| crystal | system | method | remark | parent-crystal energy at the film's strain, referenced to the bulk monoclinic P21/c phase at zero strain [meV per cation] |
|---|---|---|---|---|
| freestanding Hf₀.₅Zr₀.₅O₂ membrane with (101) faces and 8 cation layers, derived from the polar oIII polymorph (Pca2_1) | polar axis c, Hf and Zr in alternate planes, at -3% biaxial strain, bare, faces named by its polarization as cut | HSE06 on r2SCAN+rVV10 geometries | not checked against measurements | 144.8 |
| freestanding ZrO₂ membrane with (101) faces and 8 cation layers, derived from the polar oIII polymorph (Pca2_1) | clean slab at -1.5% equibiaxial strain, polar axis along [001], surfaces named for the initial (as-cut) polarization direction | r2SCAN on r2SCAN+rVV10 geometries | not checked against measurements | 73.8 |
| a free-standing (011) film of 8 cation layers cut from polar orthorhombic (Pca21) HfO2 | polar axis c, at +1.5% biaxial strain, bare | LDA on r2SCAN+rVV10 geometries | not checked against measurements | 84.8 |